We ran DFT-HSE06 on the (11-20) surface plane of ScPdSi in P-6m2, No. 187 (4.2 Å film) (remark: doubtful: it includes the strain energy of another functional's geometry) and found that its surface energy is 1.7 J/m2.